Computed values

1. B2 ZrRu, neutral H_i, supercell of 32 atoms, under zirconium-rich conditions: r²SCAN+D3(BJ)-ATM (remark: doubtful: it includes the strain energy of another functional's geometry) formation energy 0.22 eV
2. ZnRh2O4 (Fd-3m), neutral Rh vacancy, 56-atom cell, from the pure elements: PBE formation energy 0.77 eV
3. CsRb (P4/mmm), neutral Cs-on-Rb antisite, 32-atom cell, Cs-rich: LDA (remark: doubtful: it includes the strain energy of another functional's geometry) formation energy -0.02 eV
4. wurtzite ZnS (P63mc), neutral S vacancy, under -1% of biaxial strain in the (0001) plane, 36-atom cell, Zn-rich: PET-OMat-S+D3(BJ) (machine-learned potential) formation energy 2.20 eV
5. Ti2AgIn (P4mm), neutral Va_Ag, supercell size: 32 atoms, reference: pure elements: LDA formation energy 1.14 eV
6. CuAlCr4S8 (I-4m2), neutral Cr vacancy, 28-atom cell, from the pure elements: PBEsol (remark: doubtful: it includes the strain energy of another functional's geometry) formation energy 3.02 eV
7. Sr2SeS (P4/nmm), neutral Va_Se (site 2 of 2), supercell size: 32 atoms, reference: pure elements: PBE formation energy 4.54 eV
8. AlGaAs2 (Cm), neutral Va_As (site 1 of 4), supercell size: 36 atoms, reference: pure elements: LDA formation energy 3.47 eV
9. WC-type tantalum monocarbide, neutral H_i, supercell of 36 atoms, under tantalum-rich conditions: r²SCAN+SOC (remark: doubtful: it includes the strain energy of another functional's geometry) formation energy -0.21 eV
10. SiGe5N8 (Pm), neutral Ge vacancy (site 2 of 5), 28-atom cell, from the pure elements: LDA (remark: doubtful: it includes the strain energy of another functional's geometry) formation energy 9.33 eV
11. HfZrSi2O8 (I-4m2), neutral Va_O (site 1 of 2), supercell size: 36 atoms, reference: pure elements: PBE (remark: doubtful) formation energy 5.65 eV
12. Na6TlBi (R-3m), neutral Va_Bi, supercell size: 32 atoms, reference: pure elements: LDA (remark: doubtful: it includes the strain energy of another functional's geometry) formation energy 1.78 eV
13. Bi2VAsO8 (C2), neutral V-on-Bi antisite (site 2 of 2), 24-atom cell, from the pure elements: PBE formation energy -0.29 eV
14. ferroelectric orthorhombic hafnium dioxide, neutral O_i, supercell of 24 atoms, under hafnium-rich conditions: optB88-vdW (remark: doubtful: it includes the strain energy of another functional's geometry) formation energy 7.52 eV
15. niobium(IV) carbide (F-43m), neutral Va_C, supercell of 32 atoms, under carbon-rich conditions: PET-OMat-S (machine-learned potential) formation energy 1.14 eV
16. Cd2SSe (P-4m2), neutral Va_Se, supercell size: 32 atoms, reference: pure elements: PBEsol formation energy 2.79 eV